Simulation summary

bare Ru(0001) surface, reaction [CH3O3S]* + Ru(tmm)(CO)3 → [CH3O3S]Ru(tmm)(CO)2* + CO (Ru(tmm)(CO)3 = tricarbonyl(trimethylenemethane)ruthenium) at a full inhibitor layer of methanesulfonic acid (bound by MeSO3H → CH3SO3* + ½ H2; 5.7 per nm²), less one molecule per cell,, 1.57 nm² slab cell, gas phase at 10 Pa
functional: transition-state theory on r2SCAN+rVV10
remark: not checked against measurements; with estimated vibrations
log10 of the net rate per site in s⁻¹, ignoring competing reactions (150 °C): -11.8
log10 of the net rate per site in s⁻¹, ignoring competing reactions (250 °C): -9.8
log10 of the net rate per site in s⁻¹, ignoring competing reactions (350 °C): -8.4

OH-terminated amorphous HfO₂ (6.7 OH nm⁻²), reaction O-H* + HfCp(NMe2)3 → O-Hf(C5H5)(NMe2)2* + HNMe2 (HfCp(NMe2)3 = (cyclopentadienyl)tris(dimethylamido)hafnium) at a full inhibitor layer of butyl(dimethylamino)dimethylsilane (bound by SiMe2(nBu)(NMe2) + H* → SiC6H15* + C2H7N; 2.5 per nm²), 1.19 nm² slab cell, gas phase at 10 Pa
functional: transition-state theory on HSE06-D3(BJ)//r2SCAN+rVV10
remark: not checked against measurements; from a constrained structure, not a true saddle; one patch of a glass that a learned potential made; the final products' energy is unknown; with estimated vibrations
log10 of the net rate per site in s⁻¹, ignoring competing reactions (150 °C): -76.1
log10 of the net rate per site in s⁻¹, ignoring competing reactions (250 °C): -62.9
log10 of the net rate per site in s⁻¹, ignoring competing reactions (350 °C): -54.0

OH-terminated amorphous Al₂O₃ (7.2 OH nm⁻²), reaction O-H* + MoCp2H2 → O-MoH2(C5H5)* + CpH (MoCp2H2 = bis(cyclopentadienyl)dihydridomolybdenum) at a full inhibitor layer of acetic acid (bound by AcOH + OH* → C2H3O2* + H2O; 5.4 per nm²), 1.11 nm² slab cell, gas phase at 10 Pa
functional: transition-state theory on HSE06-D3(BJ)//r2SCAN+rVV10
remark: not checked against measurements; one patch of a glass that a learned potential made; the reference layer relaxed to a lower form; the slab has a lower form; with estimated vibrations
log10 of the net rate per site in s⁻¹, ignoring competing reactions (150 °C): -46.2
log10 of the net rate per site in s⁻¹, ignoring competing reactions (250 °C): -37.5
log10 of the net rate per site in s⁻¹, ignoring competing reactions (350 °C): -31.6

OH-terminated amorphous SiO₂ (4.1 OH nm⁻²), reaction O-H* + HfCl4 → O-HfCl3* + HCl at a full inhibitor layer of pivalic acid (bound by tBuCOOH + OH* → C5H9O2* + H2O; 2.8 per nm²), less one molecule per cell,, 1.45 nm² slab cell, gas phase at 10 Pa
functional: transition-state theory on ωB97M-V//r2SCAN+rVV10
remark: not checked against measurements; one patch of a glass that a learned potential made; the slab has a lower form; with estimated vibrations
log10 of the net rate per site in s⁻¹, ignoring competing reactions (150 °C): 4.2
log10 of the net rate per site in s⁻¹, ignoring competing reactions (250 °C): 4.1
log10 of the net rate per site in s⁻¹, ignoring competing reactions (350 °C): 4.1